DFT results

compound & space group & method & calculated smallest direct gap [eV] \\
\hline
ZnAl2Te4 (zinc aluminum telluride) & No. 227 & r2SCAN & 1.100 \\